DFT-PBEsol run on CsRbK2Lu4P4O2 (No. 38) finished: mixing energy relative to RbKLu2P2O and CsKLu2P2O in the I4mm structure = 1.638 meV atom⁻¹